First-principles data

Compound; Symmetry; System; Theory; Remark; Result
monoclinic SnSiO4; P2; -; DFT (PBE); doubtful; hole mass (harmonic mean over directions) 5.710 m_e
monoclinic AuGaCl4; C2/m; -; PBE+D3(BJ); -; volume 23 Å³/atom
monoclinic Sc3AlO6; Cm; -1.6% uniaxial strain along [010]; PET-OMAD-S (machine-learned potential); -; "energy relative to the unstrained cell 2.539 meV/atom; uniaxial stress, positive in tension -4.616 GPa"
W2MoReS8; Imm2; -3.6% uniaxial strain along [100], other dimensions held; PBE+D3(BJ); -; "mean distance to the nearest neighbour 2.385 Å; shortest distance from W to its first shell of neighbours 2.386 Å; longest distance from W to its first shell of neighbours 2.413 Å"
orthorhombic Eu3AlBi3; Cmce; -; PBE+U; -; formation energy -0.7 eV/atom
orthorhombic Nb2ZrMoO8; Pmm2; +1.5% uniaxial strain along [010]; DFT (PBEsol); doubtful: the cells may be in different spin or electronic states, so their differences needn't come from the stated change; "density of states within about 0.4 eV of the Fermi level 0.583 states/eV per atom; spin polarisation near the Fermi level -12.05 %; largest spin moment on one atom 1.549 μB; energy relative to the unstrained cell -19.72 meV/atom"
Al2GaNAs2; P3m1; -; PET-OMat-S (machine-learned potential); -; "elastic constant C44 33.48 GPa; Poisson's ratio (Hill average) 0.312; Vickers hardness (empirical estimate) 4.888 GPa; longitudinal speed of sound in a polycrystal 5.366 km/s; transverse speed of sound in a polycrystal 2.804 km/s; elastic Debye temperature 348.0 K"
orthorhombic ZrGa2; Fddd; on the lattice of ZrSn2; DFT (PBE); -; density of states within about 0.2 eV of the Fermi level 1.122 states/eV per atom
tetragonal NaLaTi2O6; P4/mmm; -; DFT (PBE); doubtful; mean electron effective mass 0.65 m_e
orthorhombic Mo2TaNbO8; Cmm2; -4.5% biaxial strain in the (001) plane; DFT-LDA; -; "density of states within about 0.4 eV of the Fermi level 0.401 states/eV per atom; mean in-plane stress, positive in tension -15.15 GPa"
orthorhombic InAlBi2; Amm2; -; optB88-vdW; -; "density of states within about 0.2 eV of the Fermi level 0.363 states/eV per atom; mean Fermi velocity 9.626 10⁵ m/s"
PtCoNi2Si4; Pm; -; MACE-MPA-0 (machine-learned potential); -; formation energy -0.6 eV/atom
orthorhombic CaPbHf2O6; Pmm2; -; DFT (PBEsol); -; volume 14 Å³/atom
orthorhombic TiNbMo2; Imm2; +0.8% uniaxial strain along [100]; SCAN; -; "density of states within about 0.2 eV of the Fermi level 0.807 states/eV per atom; mean Fermi velocity 4.353 10⁵ m/s"
cubic double perovskite Ba2ZnWO6; -; -2.4% uniaxial strain along [110]; DFT (PBEsol); -; "lowest optical phonon at the zone centre (negative if imaginary) 86.48 cm⁻¹; mean electronic relative permittivity 5.003; long-wavelength refractive index (mean over directions) 2.237"
P2Se5; Fdd2; -; LAK; -; hole mass (harmonic mean over directions) 1.006 m_e